First-principles data

Q: What does r2SCAN+rVV10 give for the reaction Si-H* + aniline → Si-NHPh* + H2 on 2×1-reconstructed Si(100) with both atoms of each dimer terminated by one H apiece (1.18 nm² cell)?
A: The length of the new N-Si bond in the product is 1.75 Å.